DFT results

[PBEsol ΔSCF on r2SCAN+rVV10 geometries] bare α-Al2O3 (0001) substrate, Cl atom (bonded to Ti, and to Al of the surface; Cl-Ti 2.47 Å, Cl-surface Al 2.27 Å) of intact adsorbed TiCl4, 0.73 nm⁻² coverage (remark: not checked against measurements; partly dissociated, with a bond stretched by over 18%): core-level Cl 2p3/2 binding-energy shift (relative to Cl bonded to Ti in gaseous TiCl4) = -1.21 eV